Calculated properties

hybrid DFT (HSE06) run on Sr2La2O5 [Cc] finished: formation energy = -3.09 eV/atom
DFT (r2SCAN) run on BaGd2Te4 [Pnma] finished: formation energy = -1.82 eV/atom
DFT (r2SCAN) run on Ga2SiS [I-42d] finished: formation energy = -0.34 eV/atom
DFT (r2SCAN) run on CaY3Ir8 [R3m] finished: formation energy = -0.80 eV/atom
r2SCAN+rVV10 run on ordered Mg0.8Cd0.2Te [P3m1] finished: formation energy = -0.93 eV/atom
DFT (r2SCAN) run on DyCo2Ge2 [I4/mmm] finished: formation energy = -0.56 eV/atom
r2SCANh run on Zn15BO16 [Cm] finished: formation energy = -1.67 eV/atom
DFT (r2SCAN) run on Cr3MnAl2 [P4mm] finished: formation energy = -0.15 eV/atom
r2SCAN+rVV10 run on InAl2N3 [P63mc] finished: formation energy = -1.06 eV/atom
DFT (r2SCAN) run on CaPt2Zn4 [I4/mmm] finished: formation energy = -0.54 eV/atom
r2SCAN+rVV10 run on Sc7Au2Te2 [Imm2] finished: formation energy = -0.86 eV/atom
DFT (r2SCAN) run on Y4GaSe3 [R-3m], non-spin-polarized finished: formation energy = -1.69 eV/atom
DFT (r2SCAN) run on Ni7MoO16 [P-1] finished: formation energy = -0.99 eV/atom
DFT (r2SCAN) run on B1 hafnium nitride finished: formation energy = -1.88 eV/atom [measured: formation enthalpy -373.6 kJ/mol (298.15 K)]
DFT (r2SCAN) run on Mn6CuGeN2 [P4/mmm] finished: formation energy = -0.35 eV/atom
r2SCAN+rVV10 run on strontium phosphide [C2/m] finished: formation energy = -1.27 eV/atom [measured: Sr3P2 (phase not stated): formation enthalpy -152 kcal/mol (298 K)]
r2SCAN+D4 run on Nb5Se2 [I4/mmm] finished: formation energy = -0.53 eV/atom
DFT (r2SCAN) run on MoAl4 [Cm] finished: formation energy = -0.26 eV/atom
hybrid DFT (HSE06) run on Ba4Ta2O9 [P321] finished: formation energy = -3.08 eV/atom
DFT (r2SCAN) run on Y2AgZn16 [R3m] finished: formation energy = -0.28 eV/atom
DFT (r2SCAN) run on La32Ni24Rh8H [Fmm2], non-spin-polarized finished: formation energy = -0.40 eV/atom
r2SCAN+rVV10 run on ammonium tetrafluorogallate [I4/mcm] finished: formation energy = -1.76 eV/atom
DFT (r2SCAN) run on C3P4 [P-43m], non-spin-polarized finished: formation energy = 0.49 eV/atom
DFT (r2SCAN) run on copper chromite [I41/amd] finished: formation energy = -1.97 eV/atom [measured: formation enthalpy -1293 kJ/mol, or -1.9151 eV/atom (298 K)]